Calculations on the gas-phase reaction SiMe(OMe)3 → SiMe(OMe)2 + OMe with a collision-limit estimate on r2SCAN-D4//PBE0-D3(BJ) (remark: not checked against measurements) yield a common logarithm of an upper bound on the high-pressure-limit rate constant in s⁻¹ at 200 °C of -33.3, a common logarithm of an upper bound on the high-pressure-limit rate constant in s⁻¹ at 300 °C of -24.1 and a common logarithm of an upper bound on the high-pressure-limit rate constant in s⁻¹ at 400 °C of -17.7.
With r2SCAN+rVV10 in VASP, we obtain for TaCl5 adsorbate on a clean RuAl(110) substrate (adsorbed without dissociation, 1.00/nm²) (remark: this method missed its lab check; at best metastable, as a reacted form is lower in r2SCAN+rVV10) an electronic adsorption energy ΔE_ads, exothermic negative of -3.54 eV.
With r2SCAN with HSE06 band edges, we obtain for the H_i defect in baddeleyite-type HfO2 (remark: a lower state may be missing; the host's gap may be too narrow) a (+/−) level relative to the valence band maximum of 3.91 eV and a (+/−) level's depth below the conduction band minimum of 1.78 eV.
With r2SCAN+rVV10, we obtain for the etch step (*Si)SiF3 → *SiF + SiF2(g) (SiF2 leaving; once the site has reacted with 2 F2) on (110)-oriented silicon in which every top surface atom carries one F atom (1.25 nm² supercell) a zero-point correction to the activation barrier of -0.05 eV.
With RPBE, we obtain for the Co_Ir defect in Ir [#225] a μ_Co of the defect atom (local, > 0 if aligned with the cell moment) of 1.60 Bohr magnetons.
Calculations on the reaction [C6H6N]* + MoO2Cl2 → Cl* + [C6H6N]MoO2Cl at a full inhibitor layer of aniline (bound by aniline + OH* → C6H6N* + H2O; 4.3 per nm²), less one molecule per cell, on amorphous InGaZnO4 with 6.9 OH per nm² (1.16 nm² cell) with r2SCAN+rVV10 (remark: not checked against measurements; an unconfirmed saddle; one patch of a glass that a learned potential made; the slab has a lower form) yield an ETS relative to the separated reactants of -0.40 eV and a surface reaction barrier starting from the adsorbed state of 0.71 eV.
Calculations on the etch step (*N)2(*NH)Si(OH) + HCl(g) → (*N)2(*NH)SiCl + H2O(g) (HCl replacing OH) on β-phase Si3N4 (0001) surface functionalized with OH at 6.0 groups/nm² and NH at 6.0 groups/nm² (1.50 nm² supercell) with transition-state theory on RPBE//r2SCAN+rVV10 (remark: r2SCAN+rVV10 missed its lab check on barriers; a lower path may exist; the surface is metastable, as it has a lower form) yield a log10 of the rate of passage through the TS in s⁻¹ per free site from the gas-phase reactant at 1 Torr and 25 °C of -33.4, a log10 of the rate of passage through the TS in s⁻¹ per free site from the gas-phase reactant at 1 Torr and 250 °C of -18.0 and a log10 of the rate of passage through the TS in s⁻¹ per free site from the gas-phase reactant at 1 Torr and 600 °C of -9.8.
With B2GP-PLYP-D3(BJ)//ωB97X-D3(BJ), we obtain for the gas-phase dissociative electron attachment e⁻ + AlH(vinyl) → Al(vinyl)⁻ + H (remark: not checked against measurements) a thermodynamic threshold energy at 0 K of 1.87 eV.
Calculations on the reaction 1/2 H2(g) → H(surface) on H-adsorbed Pt(111) (θ = 15.0 H/nm², initially adsorbate-free surface) (surface unit cell of 0.80 nm²) with RPBE//r2SCAN+rVV10 (remark: r2SCAN+rVV10 missed its lab check; a rebuilt layer, which a real surface needn't reach; r2SCAN+rVV10's magnetism here may be an artefact) yield an avg. reaction energy, zero to current coverage of -0.26 eV and a mean reaction energy between 11.2 nm⁻² and this coverage of -0.26 eV.
With r2SCAN+rVV10, we obtain for the tetragonal P42/nmc phase of Hf0.5Zr0.5O2 with Al (3.12% of cation sites) and Ga (3.12% of cation sites), charge-balanced by vacancies on 1.56% of the O sublattice (stress-free, Hf15Zr15AlGaO63 SQS supercell, one configuration) (remark: the tetragonal cell is distorted, and is tetragonal only on average; the atoms moved further after the cell was relaxed, which leaves some stress) a theoretical density of 8.070 g/cc.
With r2SCAN + Landauer transport, we obtain for S on Ti sites of the (113) twin boundary in the C54 polymorph of TiSi2 (1.4 solute atoms per square nanometre, a-axis shortest, c-axis longest) (remark: this method missed its lab check on pure metals' clean boundaries; may not be converged) a solute contribution to the specific grain boundary resistance of 0.52 fΩ m², a specific resistance (resistance × area) of 2.19 fΩ m², a mean probability of electron backscattering at the interface of 56.9 % and a Landauer–Büttiker conductance per unit area of 0.2593 ×10¹⁵ S/m².
Calculations on interstitial O near the a-Al2O3/a-InGaZn4O7 interface (defect bonded to 2 Al and 1 In at q = +1 and to 2 Al and 1 In at q = -2, located in amorphous Al2O3 1.4 Å from interface 2) with r²SCAN (remark: one site in one model; shallow levels aren't counted; the defect moves or rebonds away from this site; its depth differs with its charge) yield a q(EF = E_VBM), a-InGaZn4O7 of 0.00 e and an equilibrium charge state at EF = EC in a-InGaZn4O7 of -2 e.
With r2SCAN on PBEsol geometries, we obtain for randomly distributed substitutional Al on Nb sites in NbAl3 [#139] (tetragonal D022, Nb-site defect fraction 25%, equivalent to 6.2 in every 100 lattice sites) a rough proportion of the projected density of states (PDOS) at the Fermi energy due to aluminum of 28 % and a rough proportion of the projected density of states (PDOS) at the Fermi energy due to niobium of 72 %.
Calculations on CNH2* dissociation into NH2* and C* on Rh(111) with optB88-vdW//rev-vdW-DF2 (remark: the same calculation in rev-vdW-DF2 missed its lab check) yield a transition-state energy relative to the adsorbed reactant of 1.80 eV.
With B2GP-PLYP-D3(BJ)//ωB97X-D3(BJ), we obtain for the gas-phase ion-pair formation e⁻ + Hacac → CH3C(OH)CHCO⁺ + CH3⁻ + e⁻ (parent molecule: acetylacetone (enol)) (remark: not checked against measurements) a thermodynamic threshold energy at 0 K of 9.94 eV.
With TASK, we obtain for V_O near the a-HfO2/a-InGa3Zn2O8 interface (distance to interface 1 = 1.4 Å, in a-InGa3Zn2O8, nearest neighbors 2 × Ga, 1 × Hf) (remark: one site in one model; one charge is only metastable; the glass itself may hold the carrier; includes a wider rearrangement of the stack; not converged with the cell's size; a lower structure may be missing; the same calculation in HSE06 missed its lab check) an Et − Ev (+2/0), a-InGa3Zn2O8 of 2.77 eV.